When Sc₆ZnAl₅ in Cmmm is calculated with SG4, the calculated band gap is 0.00 eV.
We ran DFT (PBEsol) on the (001) surface of TaPt in Pmma (19.9 Å film) and found that its work function is 4.21 eV.
We ran optPBE-vdW on a neutral La vacancy (site 1 of 3) in La₅YIn₆ in C2/m (24 atoms per supercell) and found that its D(E) averaged from about 0.4 eV below to about 0.4 eV above EF is 0.881 states/eV per atom.
When a neutral Al-on-Ag antisite defect in TiAgAl₂ in I4̄m2 (36-atom supercell, referenced to the pure elements) is calculated with r2SCAN+SOC, the E_f is -1.14 eV.
We ran DFT (PBEsol) on Cd substituting for Sb (site 2 of 2) in CaSb in P-62m (1 in 18) (remark: doubtful) and found that its substitutional energy is 0.90 eV.
We ran r2SCAN+SOC on RhPdGa in I4mm and found that its D(E) averaged from about 0.4 eV below to about 0.4 eV above EF is 0.611 states/eV per atom.
We ran r2SCAN+SOC on the (10-10) surface of Sc3Pt2Ga3 in P-62m (18.3 Å film) and found that its surface energy is 1.71 J m⁻².
We ran OFR2 on RbMgAuTe2 in Cmme (remark: doubtful) and found that its directional harmonic mean hole mass ⟨1/mh*⟩⁻¹ is 0.683 m₀.
We ran EAM (force field) on WCuAl in P3₁12 and found that its lowest zone-center optical phonon frequency (negative if imaginary) is 43.59 cm^-1.
When the Pd₈CuIn₂(100) surface in C2/m (thickness t = 13.3 Å) is calculated with SevenNet-l3i5 (machine-learned potential), the surface energy is 1.25 J m⁻².
When Hg substituting for In (site 6 of 7) in In7AlPSb7 in Pm (14.3% Hg) is calculated with hybrid DFT (HSE06), the D(E) averaged from about 0.4 eV below to about 0.4 eV above EF is 0.322 states/eV per atom.
When the TaCo₄Al₃(100) surface in I4/mmm (thickness t = 4.1 Å) is calculated with DFT (r2SCAN), the calculated band gap is 0.00 eV.
When substitutional Ga on the Al site (next to 3 Ag and 9 Al) in AgCuAl₂ in P3m1 (1/18 substitution) is calculated with PET-MAD-S 1.6 (machine-learned potential), the substitutional energy is 0.16 eV.
We ran DFT-LDA on substitutional Sn on the Ga site in V₄NiGaC₂ in P6̄m2 (1/4 substitution) and found that its D(E) averaged from about 0.4 eV below to about 0.4 eV above EF is 0.639 states/eV per atom.
When Sr₄Ir₂NiPtGa₈ in Cm is calculated with DFT (r2SCAN), the mean Pt–neighbor distance (6 nearest neighbors) is 2.590 angstrom and the mean Ni–neighbor distance (6 nearest neighbors) is 2.472 angstrom.
We ran DFT-LDA on the Mn₃Fe(0001) surface in P6₃/mmc (thickness t = 11.7 Å) and found that its work function is 4.93 eV.
When substitutional Cu on the Ag site in NbAgIn₂ in P4/mmm (1/8 substitution) is calculated with r2SCAN+D3(BJ)-ATM, the D(E) averaged from about 0.4 eV below to about 0.4 eV above EF is 0.306 states/eV per atom.
When substitutional Sb on the Si site (next to 4 Mo, 3 Si and 3 Ti) in Ti₄Mo₂Si₅ in C2/c (1/20 substitution) is calculated with DFT (r2SCAN), the substitutional energy is 1.87 eV.
We ran DFT (r2SCAN) on ZrCu₄Al in F4̄3m and found that its ΔHf is -0.21 eV per atom.
We ran PBEsol+DMFT on ordered Ta₀.₅Nb₀.₅Au in Cmm2 and found that its calculated band gap is 0.00 eV.
When a neutral Pd vacancy (site 1 of 3) in PdNi2Se2 in C2/m (40-atom cell, from the pure elements) is calculated with MS-B86bl (remark: doubtful: it includes the strain energy of another functional's geometry), the E_f is 0.42 eV.
When the ReGa₃(100) surface in P4₂/mnm (thickness t = 16.2 Å) is calculated with DFT (PBEsol), the mean nearest-neighbour distance is 2.490 angstrom, the geometric slab thickness excluding atomic radii is 15.03 angstrom and the shortest nearest-neighbor distance is 2.332 angstrom.
When substitutional Ag on the Rh site (site 5 of 7) in RhCo in P3m1 (doped with 14.3% silver) is calculated with hybrid DFT (HSE06), the D(E) averaged from about 0.4 eV below to about 0.4 eV above EF is 0.440 states/eV per atom, the spin polarization ratio near the Fermi energy is -34.04 %, the net μ_spin per cell is 21.86 μB and the largest single-site spin moment (m_max) is 2.430 μB.
When ZnC₄H₂O₄ in C2/c is calculated with hybrid DFT (HSE06), the calculated largest energy gap near the Fermi level is 5.017 eV and the calculated highest occupied to lowest unoccupied eigenvalue gap is 5.017 eV.
When PdCrO4 in Cmmm is calculated with PET-OMat-S (machine-learned potential), the V/N is 10.4 Å^3/atom.
When the LiTl₂TiCl₆(101̄0) surface in P3̄m1 (thickness t = 17.8 Å) is calculated with DFT (PBEsol), the work function is 4.06 eV.
We ran DFT (PBEsol) on the (110) surface of Y2CoZn in Fm-3m (4.8 Å film) and found that its surface energy is 1.05 J m⁻².
We ran PBEsol+SOC on the CrIr₂Zn(110) surface in P4/mmm (thickness t = 5.8 Å) (remark: doubtful) and found that its work function is 5.00 eV.
We ran DFT (r2SCAN) on substitutional Ru on the Mo site in Cr3Si-type Mo₃Al (1/24 substitution) and found that its cell length a is 4.940 angstrom, its mean dopant–neighbour distance over the 14 closest atoms is 2.870 angstrom and its relative change in volume per atom is -0.381 %.
We ran hybrid DFT (HSE06) on copper zinc silicon selenide in P1 and found that its V/N is 21.5 Å^3/atom.
We ran DFT (r2SCAN) on N substituting for O in Ba2MgUO6 in Fm-3m (1 in 18) (remark: doubtful: it includes the strain energy of another functional's geometry) and found that its substitutional energy is 5.48 eV.
We ran DFT (PBEsol) on the (110) surface of Ti3Mo2Al in P4/mmm (9.1 Å film) and found that its work function is 4.63 eV.